Calculated properties

When Zr2TiNbN4 in P4mm is calculated with DFT-r2SCAN, the lattice parameter a is 3.162 angstrom and the c is 8.937 angstrom.
When the (100) surface of GdRuSi in P4/nmm (6.3 Å film) is calculated with DFT-PBEsol, the mean density of states in a window of roughly ±0.2 eV centred on EF is 0.763 states/eV per atom, the spin polarization P close to the Fermi level is -9.04 % and the highest spin magnetic moment among all atomic sites is 6.820 μB.
When the (112̄0) face of AlGa₃PAs₃ in #156 (4.0 Å film) is calculated with r²SCAN+D4, the ionisation energy is 5.87 eV.
We ran DFT-r2SCAN on C incorporated on the N sublattice (CN) (site 2 of 6) in MoW₄TaN₆ in #156 (1 in 24) and found that its mean density of states in a window of roughly ±0.4 eV centred on EF is 0.639 states/eV per atom.
When PdBiS in P213 is calculated with optB88-vdW, the mean density of states in a window of roughly ±0.4 eV centred on EF is 0.414 states/eV per atom.
We ran GAM on a neutral Zr self-interstitial (Zrᵢ) in SnZr₂ in #139 (27-atom cell) (remark: doubtful: the average over energy may be far from the value at the Fermi level itself, and can even change the other way) and found that its mean density of states in a window of roughly ±0.4 eV centred on EF is 0.788 states/eV per atom.
When Te substituting for S in Y2SSe2 in Cmcm (1 in 6) is calculated with EV93, the theoretical max. energy gap near EF is 0.756 eV and the theoretical energy gap between occupied and unoccupied states is 0.756 eV.
When Nb incorporated on the W sublattice (NbW) (next to 6 Te) in ordered WS₀.₅Te₁.₅ in #164 (25% Nb) is calculated with vdW-DF2 (remark: doubtful: the moment doesn't fit the electron count, so bands are partly filled on this k-mesh), the net spin magnetic moment per cell is 0.732 μB and the highest spin magnetic moment among all atomic sites is 0.460 μB.
We ran PET-OMat-S (machine-learned potential) on Al incorporated on the Pt sublattice (AlPt) in Cu3Au-type SnPt₃ (1 in 24) and found that its energy of substitution is -0.74 eV.
We ran GAM on Co3NiAs3S5 in R3 and found that its mean density of states in a window of roughly ±0.4 eV centred on EF is 0.540 states/eV per atom.
We ran DFT-PBEsol on Ni substituting for Pt in L10 CoPt in P4/mmm (1 in 16) and found that its mean density of states in a window of roughly ±0.4 eV centred on EF is 1.173 states/eV per atom, its spin polarization P close to the Fermi level is -54.83 %, its net spin magnetic moment per cell is 36.17 μB and its highest spin magnetic moment among all atomic sites is 1.875 μB.
When AuTa₃ in #123 is calculated with LAK, the mean density of states in a window of roughly ±0.4 eV centred on EF is 0.826 states/eV per atom.
We ran PBEsol+DMFT on Al₃CuLiNiY₃ in #190 and found that its max. long-lived d moment (PM state) is 0.046 μB, its largest equal-time local magnetic moment of any d shell is 0.990 μB and its effective mass enhancement is 1.028.
When P incorporated on the Ge sublattice (PGe) (site 1 of 2) in Si₄CGe₃ in #115 (1 in 12) is calculated with GFN1-xTB (tight binding), the mean density of states in a window of roughly ±0.4 eV centred on EF is 0.174 states/eV per atom.
We ran DFT-PBEsol on PtLa₂Ba in #166 and found that its mean density of states in a window of roughly ±0.2 eV centred on EF is 1.266 states/eV per atom, its average Fermi velocity is 2.068 10⁵ m/s, its Hill shear modulus is 7.63 GPa, its Young's modulus (Voigt–Reuss–Hill average) is 20.30 GPa, its elastic stiffness c11 is 36.69 GPa and its elastic stiffness c12 is 16.13 GPa.
We ran DFT-PBEsol on the (101̄1) face of 4H-Ge (10.9 Å film, hydrogen-capped) and found that its slab thickness between the outermost non-H nuclei is 10.60 angstrom and its d_min (non-H atoms only) is 2.435 angstrom.
When the (001) surface of SrReF6 in Fm-3m (13.0 Å film) is calculated with r²SCAN+rVV10 (remark: doubtful: it includes the strain energy of another functional's geometry), the surface energy per unit area is 0.35 J m⁻².
We ran MACE-MPA-0 (machine-learned potential) on the (110) surface of V2Pd3 in I4/mmm (3.8 Å film) and found that its surface energy per unit area is 1.87 J m⁻².
We ran SevenNet-0 (machine-learned potential) on the (11-20) surface of IrCo7 in R-3m (6.3 Å film) and found that its surface energy per unit area is 2.48 J m⁻².
When the (100) face of GaLa₅Se₄ in #87 (4.8 Å film) is calculated with r²SCAN+D4 (remark: doubtful: it includes the strain energy of another functional's geometry), the surface energy per unit area is 0.99 J m⁻².
We ran HSE06@PBE on the (001) face of HgKSe in #12 (21.7 Å film) and found that its theoretical minimum direct energy gap is 1.479 eV.
When Au substituting for Hf (8-fold site) in Hf5Si3 in P63/mcm (1 in 20) is calculated with HISS, the mean density of states in a window of roughly ±0.4 eV centred on EF is 0.377 states/eV per atom.
We ran r²SCAN+D4 on güggenite (Cu₂MgO₃) and found that its mean density of states in a window of roughly ±0.4 eV centred on EF is 0.345 states/eV per atom.
When Au2SiSb5Se6 in Cm (far pair) is calculated with DFT (LDA), the mean density of states in a window of roughly ±0.4 eV centred on EF is 0.348 states/eV per atom.